a tetragonal Ga2AsBi(110) slab (I-42d, No. 122) (19.1 Å slab) was studied in r²SCAN, where its mean distance to the nearest neighbour equals 2.528 Å, its distance between the film's outermost nuclei equals 17.69 Å and its shortest distance between two atoms equals 2.418 Å.
CdZn2SSe2 (I-4m2) was studied in GGA-PBEsol, where its electron effective mass equals 0.10 m_e.